Simulation summary

| Crystal | System | Functional | Remark | Ionization potential [eV] |
|---|---|---|---|---|
| BiSbS3 | 2D form, +1.5% biaxial strain in its plane | PBE | doubtful | 6.21 |
| Sc2Se2Te | 2D form | LDA | - | 5.72 |
| GaS | 2D form, +0.5% uniaxial strain in its plane, at right angles to a shortest lattice vector | PBE | - | 6.26 |
| GeBi2S2Te2 | 2D form | WC | doubtful | 5.47 |